| compound | symmetry | method | result |
|---|---|---|---|
| Cs3Sn2Br5Cl2 | I4/mmm | r²SCAN+rVV10 | E_above_hull 28 meV per atom; E_coh 3.16 eV per atom; ρ 3.86 g/cc; E_form (SOC) -1.542 eV per atom |
| Co3(P2O7)2 | P-1 | r²SCAN+U | Co 3d orbital occupancy per atom 6.9; cobalt 3d band centre (filled states only, valence band top at zero) -4.35 eV; P 3p orbital occupancy per atom 1.1; phosphorus 3p band centre (filled states only, valence band top at zero) -6.00 eV; O 2p orbital occupancy per atom 5.0; oxygen 2p band centre (filled states only, valence band top at zero) -3.64 eV |